DFT results

When As_Al^{×} (next to 1 N) in Al3AsInN3 (No. 156) (32-atom supercell, +3% in-plane biaxial strain, (0001)-oriented in the ordered crystal's frame, pure-element reservoirs) is calculated with PBEsol, the formation energy is 0.46 eV.
When a neutral N interstitial in ZnAl3C3 (R3m) (28-atom cell, from the pure elements) is calculated with r2SCAN, the formation energy is -0.68 eV.
We ran r2SCAN on Cu_i^{×} in CuAu-ordered Ga0.5Al0.5As (No. 115) (32-atom supercell, referenced to the pure elements) (remark: doubtful: it includes the strain energy of another functional's geometry) and found that its formation energy is 2.06 eV.
When V_Zn^{×} (site 4 of 4) in ordered Mg0.2Zn0.8O (No. 160) (30-atom supercell, referenced to the pure elements) is calculated with PBEsol, the formation energy is 5.55 eV.
When V_O^{×} (next to 2 Sn and 1 Ti) in O4SnTi (No. 31) (24-atom supercell, referenced to the pure elements) is calculated with PBEsol, the formation energy is 3.87 eV.
We ran PBE on V_Sb^{×} (site 1 of 5) in ordered Ga0.6In0.4Sb (No. 160) (30-atom supercell, referenced to the pure elements) (remark: doubtful: it includes the strain energy of another functional's geometry) and found that its formation energy is 0.98 eV.
We ran SevenNet-l3i5 (machine-learned potential) on F_i^{×} in ordered Hf0.5Ti0.5O2 (No. 11) (24-atom supercell, referenced to the pure elements) and found that its formation energy is -1.56 eV.
When V_Sn^{×} in copper zinc tin sulfide (Cu2ZnSnS4) (No. 82) (32-atom supercell, referenced to the pure elements) is calculated with r2SCAN, the formation energy is 3.41 eV.
When a neutral Nb vacancy (site 1 of 4) in HfTaNb4N6 (Amm2) (24-atom cell, from the pure elements) is calculated with PBE (remark: doubtful: it includes the strain energy of another functional's geometry), the formation energy is 2.49 eV.
We ran PBEsol on V_Zn^{×} (site 3 of 3) in ordered Hg0.25Zn0.75S (No. 6) ((010) biaxial strain ε = +2% ({11-20} in hexagonal indices), 32-atom cell, elemental reference states) and found that its formation energy is 3.77 eV.
We ran PET-OMAD-S (machine-learned potential) on Rh_Cu^{×} (3-fold site) in Cl2CuN2Rh2 (No. 160) (28-atom supercell, referenced to the pure elements) and found that its formation energy is 0.31 eV.
We ran PBE on V_Ir^{×} in IrLi2O6Os (No. 148) (40-atom supercell, referenced to the pure elements) (remark: doubtful) and found that its formation energy is 1.71 eV.
When a neutral O vacancy (site 1 of 3) in WCr3O8 (Cmmm) (24-atom cell, from the pure elements) is calculated with PBE (remark: doubtful: it includes the strain energy of another functional's geometry), the formation energy is 4.20 eV.
When V_Ge^{×} in ordered Sn0.125Si0.375Ge0.5 (No. 215) (32-atom supercell, referenced to the pure elements) is calculated with LDA, the formation energy is 2.13 eV.
We ran LDA on V_Se^{×} (site 3 of 4) in HfS4Se4Sn2Zr (No. 156) (36-atom supercell, referenced to the pure elements) (remark: doubtful: it includes the strain energy of another functional's geometry) and found that its formation energy is 1.26 eV.
We ran PET-MAD-S 1.6 (machine-learned potential) on H_i^{×} in S5SeZn6 (No. 8) (24-atom supercell, referenced to the pure elements) and found that its formation energy is 1.96 eV.